First-principles data

the magnesium mercury telluride MgHg2Te3 (Imm2) (external pressure of 2 GPa) was studied in DFT-PBEsol (remark: without LO-TO splitting), where its maximum zone-center phonon frequency (no LO-TO splitting) equals 267 cm^-1. WRuIr2 (Ama2) was studied in DFT-r2SCAN, where its electron-phonon coupling strength λ equals 0.265 and its electron MFP at 300 K equals 13.51 nm. the tantalum silicide TaSi (Pnma) was studied in DFT-r2SCAN, where its D_calc equals 11.45 g/cc, its average nearest-neighbor distance equals 2.494 Å, its cell length a equals 6.403 Å, its cell parameter along the b axis equals 3.824 Å, its c equals 4.952 Å and its average Ta-site bond length (7 nearest neighbors) equals 2.637 Å. Within DFT-PBEsol, the potassium zirconium fluoride K2ZrF6 (P-31m) (remark: without LO-TO splitting) is found to have a maximum zone-center phonon frequency (no LO-TO splitting) of 566 cm^-1. Within DFT-r2SCAN, BaGeTe2 (R-3m) is found to have a calculated E_gap of 1.67 eV. Within AM05, TiMoCN (R-3m) (cell parameters taken from TiNbCN) is found to have a DOS within ~0.2 eV of EF of 0.556 states/eV per atom. Within DFT (LDA), intermetallic Ag6Zn (C2/m) is found to have a DOS within ~0.2 eV of EF of 0.279 states/eV per atom. Within MACE-MPA-0 (machine-learned potential), Pb4Be2S3Se3 (C2/m) is found to have a formation energy from the elements of -0.49 eV per atom. Within r²SCAN+D3(BJ)-ATM, MgCd2Zn3Se6 (Cm) is found to have a V/N of 25.0 A^3/atom. MgSiPSb (I2_12_12_1) was studied in BEEF-vdW, where its electron band mass equals 0.20 mₑ. AgZr3 (I4/mmm) (on the lattice of MgZr3) was studied in HISS (remark: without LO-TO splitting), where its maximum zone-center phonon frequency (no LO-TO splitting) equals 175 cm^-1. Within DFT-r2SCAN, the strontium lanthanum iron oxide Sr2LaFeO6 (Fm-3m) (cell parameters taken from Ba2LaFeO6) is found to have a net magnetic moment μ of 0.30 μ_B/atom. Within DFT-HSE06, intermetallic Ti2MoRu9 (P-3m1) is found to have a calculated E_gap of 0.00 eV. ZnMg3SeS3 (Pmm2) was studied in r²SCAN+D4, where its mean electronic dielectric constant ε∞ equals 4.284 and its orientationally averaged refractive index in the long-wavelength limit equals 2.070. Within DFT (LDA), ZrTi2S2Se4 (P3m1) is found to have a DOS within ~0.2 eV of EF of 0.247 states/eV per atom. Within DFT-r2SCAN, the indium gallium aluminum phosphide In4GaAlP6 (P3m1) (remark: without LO-TO splitting) is found to have a maximum zone-center phonon frequency (no LO-TO splitting) of 440 cm^-1.